According to r2SCAN meta-GGA, cubic MgIn2ZnF6 in Fm-3m has an electron band mass of 0.43 m_e. At the mTASK level, monoclinic barium metaniobate (BaNb2O6) in C2/m shows an electron band mass of 1.09 m_e.